Formula; Space group; Case; Method; Result
Sc4In3N7; C2/m; Pb_In center (site 1 of 2), 8.33% Pb substitution; HSE03; "calculated widest gap near the Fermi level 1.266 eV; calculated gap between filled and empty levels 0.379 eV; net spin moment of the cell 1 μB; largest spin moment on one atom 0.162 μB"
ordered Bi2Te2.5Se0.5; R3m; -; r²SCAN+D3(BJ); volume 34.0 Å³/atom
zirconium cobalt hydride (100) surface; Cmcm; 7.1 Å thick film; PBE; work function 3.73 eV
Ta2NbC3; P-3m1; -; PBE; "density of states within about 0.2 eV of the Fermi level 0.312 states/eV per atom; shear modulus (Hill average) 210.0 GPa; Young's modulus (Hill average) 515.7 GPa; elastic constant C11 583.1 GPa; elastic constant C12 164.0 GPa; elastic constant C13 201.6 GPa"